DFT results

When Pd_Ru in tetragonal yttrium ruthenium silicide YRuSi (space group P4/nmm) (1 out of 8) is calculated with HSE, the substitution energy is -0.20 eV.
We ran r²SCAN+SOC on the (11-20) surface of Au3Ag2In (space group P-6m2) (8.9 Å film) (remark: doubtful: it includes the strain energy of another functional's geometry) and found that its γ_surf is 0.75 J/m^2.